DFT results

compound, method, result
PdTe(10-10)/NbIr(110) interface, r2SCAN+rVV10, work of separation 2.78 J/m²; closest atomic contact across the interface 2.54 Å; contact potential across the interface 0.298 eV
LiBr(100)/Si(100) interface, r2SCAN+rVV10, work of separation 0.406 J/m²; closest atomic contact across the interface 2.90 Å; interface dipole barrier -0.170 eV